Computed values

orthorhombic NaMoO(P2O7) in P212121, no. 19 | DFT-HSE06 | calculated minimum direct band gap: 3.33 eV
orthorhombic Na2(NH3)3BC3N3 in Cmc21, no. 36 | DFT-HSE06 | calculated minimum direct band gap: 3.25 eV | calculated SOC-corrected band gap: 3.25 eV